| formula | method | shortest distance across the interface [Å] | dipole-induced potential shift at the interface [eV] |
|---|---|---|---|
| La2SiO5(100) covered by Al(111) | r2SCAN+rVV10 | 1.83 | 2.32 |
| CdF2(110) covered by TiN(100) | r2SCAN+rVV10 | 1.95 | -0.996 |